Calculated properties

clean W(110), reaction [C2H6N]* + HfCp(OMe)3 → OMe* + [C2H6N]Hf(C5H5)(OMe)2 (HfCp(OMe)3 = (cyclopentadienyl)trimethoxohafnium) at a full inhibitor layer of bis(dimethylamino)dimethylsilane (bound by SiMe2(NMe2)2 → SiC4H12N* + C2H6N*; 1.3 per nm²), 1.48 nm² cell, gas at 10 Pa
functional: transition-state theory on r2SCAN+rVV10
remark: not checked against measurements; a structure isn't fully relaxed; from a constrained structure, not a true saddle; with estimated vibrations
log10(ν / s⁻¹) of the reaction out of the adsorbed state at 250 °C: 7.1
log10 of the surface reaction rate constant relative to the adsorbed state, k in s⁻¹, T = 250 °C: -7.4

GeH<sub>4</sub> on an amorphous InGaZnO<sub>4</sub> film surface with [OH] = 6.9 nm⁻², coverage 0.86 per nm², intact
functional: r2SCAN+rVV10
remark: one small patch, and a learned potential made the glass; the surface is metastable, as it has a lower form
min. nonbonded d(H···Ga), H in adsorbate, Ga in surface: 2.53 Å
largest change in Ge-H bond length on adsorption: 0.010 Å

elementary step SiCl<sub>2</sub>F<sub>2</sub>* + * → SiClF<sub>2</sub>* + Cl* on NbSi<sub>2</sub>(10-12) with Si termination
functional: RPBE//rev-vdW-DF2
remark: the reactant is unbound in this method, so this means little
forward activation barrier from the adsorbed reactant: 0.67 eV

half-Heusler LiInSn, r2SCAN structure
functional: HSE06 + Boltzmann transport with a constant mean free path
remark: the same calculation in r2SCAN missed its lab check; its Fermi surface is small, so slight doping could change this greatly
effective carrier density derived from the magnitude of the averaged Hall coefficient at 295 K: 0.0297 ×10²² cm⁻³
Hall-effect mobility at 295 K per nm of carrier mean free path: 4.14 cm²/(V s)

N on O's site in amorphous In-Ga-Zn oxide (In:Ga:Zn = 5:1:3), at an O site originally bonded to Zn at 1.91 Å, Zn at 1.98 Å, In at 2.16 Å, In at 2.23 Å
functional: r²SCAN
remark: a learned potential made the glass; not checked against measurements, and a related check on crystals missed; the RPA puts such levels lower in energy; one site in one model
(+1/-1) defect level below the bottom of the conduction band: 0.65 eV

reaction Ru(PhEt)(chd)* → Ru(chd)* + PhEt* on Ru(0001) precovered with 5.0 O per nm², 1.59 nm² cell, PhEt: ethylbenzene, chd: 1,3-cyclohexadiene
functional: RPBE//rev-vdW-DF2
remark: DFT didn't follow the whole path; the saddle is mainly another motion than the bond's breaking; the reactant is unbound in this method, so this means little
forward activation barrier from the adsorbed reactant: 1.41 eV

amorphous indium gallium oxide (1:1 In:Ga) with one O replaced by N, at an O site originally bonded to Ga at 1.83 Å, In at 2.09 Å, In at 2.10 Å
functional: HSE
remark: a learned potential made the glass; not checked against measurements, and a related check on crystals missed; the RPA puts such levels lower in energy; one site in one model; includes a lasting rearrangement of the glass
(+1/-1) defect level below the bottom of the conduction band: 1.15 eV

wurtzite AlN co-doped with Zn (8.33% of cation sites) and Si (8.33% of cation sites), (0001) film at +3% biaxial strain, one quasi-random Al40Zn4Si4N48 cell
functional: GGA-PBEsol
remark: the same calculation in r2SCAN+rVV10 missed its lab check
electronic dielectric constant in the basal plane: 4.81
out-of-plane optical dielectric constant (parallel to c): 5.01

gas-phase dissociative electron attachment e⁻ + GeH3(OMe) → GeH3 + OCH3⁻
functional: r2SCAN-D4//ωB97X-D3(BJ)
remark: not checked against measurements
thermochemical onset at 0 K: 2.04 eV

Mn at the Σ11 (113)[1-10] symmetric tilt grain boundary in fcc Ir, substituting on the most compressed Ir site, one solute atom per 0.86 nm²
functional: r²SCAN
remark: this method missed its lab check
segregation energy relative to a substitutional site in bulk Ir (negative = favorable segregation): -0.02 eV

the gas-phase reaction WO2F → WOF + O
functional: ωB97M(2)//PBE0-D3(BJ)
remark: not checked against measurements
heat of reaction, ΔH, at 298 K: 695.0 kJ mol⁻¹

polar orthorhombic (Pca21) HfO2 with Al on 12.5% of the cation sites, Ge on 6.25% of the cation sites and compensating vacancies on 3.12% of the O sites, stress-free, one quasi-random Hf26Al4Ge2O62 cell, single domain, axis 1 the long one and 3 along the polarization as counted from fluorite
functional: r2SCAN+rVV10
remark: the polar phase is strongly distorted
e33 (clamped-ion): 0.35 C/m2
e33^int: -1.47 C/m2
clamped-ion elastic constant C33: 462 GPa

hexagonal boron nitride, H–H defect pair (H<sub>i</sub>–H<sub>i</sub>), at the measured lattice, charge +1, spin 1/2, about Cs symmetry, nucleus: B with 1 H at 1.34 Å and 3 N at 1.46 to 1.56 Å, 1.34 Å from the atom with the most spin
functional: DD-PBE0 on HSE06 geometries
remark: this charge is never the stable one
a<sub>iso</sub>(¹¹B): -11.1 MHz
dipolar hyperfine coupling T of ¹¹B (A∥ = a<sub>iso</sub> + 2T): 11.9 MHz
C<sub>Q</sub>(¹¹B): -1.51 MHz
integrated spin magnetization in the atom's Voronoi volume: 0.048 electrons

gas-phase ion-pair formation e⁻ + B(OiPr)2 → B(OiPr)⁺ + OiPr⁻ + e⁻
functional: r2SCAN-D4//ωB97X-D3(BJ)
remark: not checked against measurements
thermochemical onset at 0 K: 10.41 eV

an isolated pair of neutral Si and Fe atoms, lowest electronic state found, classical scattering by the repulsive part of the potential, Fe striking Si at rest, by laboratory energy
functional: scalar-relativistic r2SCAN
remark: not checked against measurements
nuclear contribution to the stopping cross section at 299 eV: 382 eV Å²
nuclear contribution to the stopping cross section at 897 eV: 695 eV Å²
nuclear contribution to the stopping cross section at 2988 eV: 1120 eV Å²
nuclear contribution to the stopping cross section at 8965 eV: 1530 eV Å²

gas-phase dissociation SbH2(NEtMe) → SbH(NEtMe) + H
functional: B2GP-PLYP-D3(BJ)//ωB97X-D3(BJ)
remark: not checked against measurements
bond dissociation energy D_0: 2.54 eV

a-GaZnO (Ga:Zn = 1:1), Ga atom (bonded to 4 O; 2.36 Å from the defect) at an O vacancy (charge +2; the missing O was bonded to 2 Ga and 2 Zn; nearest metals Ga at 1.8 Å, Ga at 2.4 Å, Zn at 2.5 Å, Zn at 2.8 Å and Zn at 2.8 Å)
functional: r²SCAN
remark: not checked against measurements; a learned potential made the glass; includes a lasting rearrangement of the glass; without the cell's charged background, about 0.2 eV higher per unit of positive charge; with the core hole its sign may differ
initial-state Ga 1s core-level shift (CLS) from the mean Ga binding energy in the defect-free film: 0.48 eV
initial-state Ga 1s core-level binding energy shift relative to the same atom in the defect-free structure: 0.41 eV

amorphous InGaZnO_x (In/Ga/Zn molar ratio 2/2/1), O atom (bonded to 1 In, 2 Ga and 1 Zn at 1.85 to 2.45 Å), defect-free, quenched sample 3
functional: r2SCAN with semicore states
remark: such values missed their lab check; a learned potential made the glass; the sign means little, as η is near 1
¹⁷O quadrupole coupling C_Q (eQV_zz/h): -2.84 MHz

loss of H⁺ from [Fe(C<sub>2</sub>O<sub>4</sub>)(H<sub>2</sub>O)<sub>4</sub>]⁺ to give [Fe(C<sub>2</sub>O<sub>4</sub>)(OH)(H<sub>2</sub>O)<sub>3</sub>] in water, ligand, in any protonation state: oxalate
functional: r2SCAN-D4/SMD//B3LYP-D4 with no outer waters and a literature proton hydration energy
remark: the same calculation in ωB97M-V/SMD missed its lab check; the method's mean absolute error on like measurements is 4.0 log units
pKa value at 25 °C: -0.6

Si (elemental silicon), Au–O defect pair (Au<sub>Si</sub>–O<sub>i</sub>), charge -1, Cs symmetry, local vibrational mode: the highest of 2, an asymmetric Si-O-Si stretch
functional: r²SCAN
harmonic ¹⁶O → ¹⁸O isotope shift for the defect O atom: -50.2 1/cm

V_O with added H near the a-HfO<sub>2</sub>/a-InGaZn<sub>4</sub>O<sub>7</sub> interface, 5.4 Å into the amorphous HfO2 from interface 1
functional: r²SCAN
remark: one site in one model; one charge is only metastable; the passivant doesn't stay bonded at the defect; the defect moves or rebonds away from this site; the same calculation in HSE06 missed its lab check
(+3/+1) charge transition level above the VBM of amorphous InGaZn<sub>4</sub>O<sub>7</sub>: 2.77 eV

Ta(HN(CH3)2)(N(CH3)2)4(NH2) adsorbed on N-terminated ε-TaN(10-11)
functional: rev-vdW-DF2
Bader net charge Q<sub>ads</sub>: 0.05 e
adsorbate-induced work function change, one adsorbate per 1.96 nm²: -0.99 eV
highest harmonic wavenumber of the adsorbate: 3342 1/cm

CH<sub>2</sub>NCH on Si-terminated TaSi<sub>2</sub>(10-12)
functional: rev-vdW-DF2
remark: the surface itself rearranges
minimum adsorbate–surface C–Si distance: 1.88 Å
minimum adsorbate–surface C–Ta distance: 2.31 Å
minimum adsorbate–surface N–Ta distance: 2.23 Å
max. C-H bond length (adsorbate): 1.11 Å
max. C-N bond length (adsorbate): 1.49 Å

InAl7N8 (Cm), interstitial Na, an ordered alloy, with the pure elements as reservoirs
functional: r2SCAN with HSE06 band edges
remark: a lower state may be missing; not checked against measurements
energy of defect formation with the Fermi level at the gap centre: 3.35 eV
thermodynamically stable charge state at E<sub>F</sub> = E<sub>VBM</sub> + E<sub>g</sub>/2: 1 e

clean Cu(111), C atom (bonded to H and 2 C; one of 4 alike) of intact adsorbed benzotriazole, coverage 1.14 per nm²
functional: PBEsol ΔSCF on r2SCAN+rVV10 geometries
remark: its lab check passed, but had no case like this
C 1s XPS peak position on a Fermi-referenced binding-energy scale calibrated with one measured line: 284.55 eV

β-gallia (C2/m, No. 12), C substituting for O, on the O site with 3 Ga neighbours at a mean 1.91 Å, net spin 1 μB at charge +3 and 0 μB at charge +2, in a metastable form at charge +3
functional: DD-r2SCAN
remark: it has rearranged away from the named sites; one charge is never the lowest (negative U); such values missed their lab check
PL band width W(0 K) for electron capture by the +3 state: 0.61 eV

isolated neutral Ni–I diatomic system, lowest electronic state found, relative to the separate atoms
functional: scalar-relativistic Hartree-Fock
remark: not checked against measurements
interaction potential at an internuclear distance of 2.2 Å: -0.707 eV

Mo(110), with half a layer of O in threefold hollows (2×1), C atom (in C2H5; bonded to 3 H and C) of reacted AlEt3 (split into C4H10Al (on O) and C2H5 (on Mo)), coverage 0.89 per nm²
functional: r2SCAN on r2SCAN+rVV10 geometries
remark: other products may be lower
ground-state Bader charge of C: -0.04 e
net Bader charge of the core-ionized carbon atom, core-hole charge included: -1.12 e
ΔN<sub>Bader</sub> of the adsorbate (core-hole state minus ground state, overestimates charge transfer): 0.46

gaseous SeI, name: selenium monoiodide
functional: ωB97M-V//ωB97X-D3(BJ)
ΔE for cation relaxation from the neutral equilibrium structure: -0.05 eV
E(anion, optimized) − E(anion, neutral geometry): -0.09 eV

Cl substituting for Ti at the coincidence interface of C54 TiSi2(001) with Ti-terminated TiN(111), one solute atom per 1.38 nm², matched at 7:19 surface cells, rotated by 4.2°, TiN strained by -3.1% and -3.6%, with a the shortest axis and c the longest
functional: GGA-PBEsol
remark: not checked against measurements; an idealized interface, with no sites tried inside the TiN; the host has moments that may be an artifact; the interface was relaxed in a higher electronic state; the solute relaxes over 1 Å off that site
impurity segregation energy at the most favourable site with respect to a substitutional lattice site in bulk TiSi<sub>2</sub> (negative = exothermic): -3.52 eV

the aqueous equilibrium [Ni(H2O)6]²⁺ + C6H6NO6³⁻ ⇌ [Ni(C6H6NO6)(H2O)2]⁻ + 4 H2O, ligand, in any protonation state: nitrilotriacetate
functional: r2SCAN-D4/SMD//B3LYP-D4 with no outer waters
remark: the same calculation in ωB97M-V/SMD missed its lab check; the method's mean absolute error on like measurements is 8.8 log units
lg K for complex formation at 25 °C: 32.7

hydroxylated monoclinic HfO2(001), with 7.6 bridging OH per nm², surface Hf atom (bonded to 6 O, and to Cl of the adsorbate; 1.1 Å below the adsorbate-free surface's top heavy atom) beside the adsorbed product of the step O-H* + TaCl5 → O-TaCl4* + HCl, coverage 0.95 per nm²
functional: r2SCAN on r2SCAN+rVV10 geometries
remark: the product may have lower forms
ground-state Bader charge of Hf: 2.65 e
net Bader charge of the core-ionized hafnium atom, core-hole charge included: 2.78 e